Q: What does HSE06 on r2SCAN geometries give for the 96 O atoms in amorphous InGaZnO4 (defect-free, quenched sample 3) (remark: such values missed their lab check; a learned potential made the glass)?
A: The site-averaged absolute value of C_Q for ¹⁷O (all O sites) is 3.96 MHz, the mean absolute ¹⁷O C_Q of the 48 OM3 sites (M = metal) is 5.23 MHz and the mean absolute ¹⁷O C_Q of the 48 OM4 sites (M = metal) is 2.68 MHz.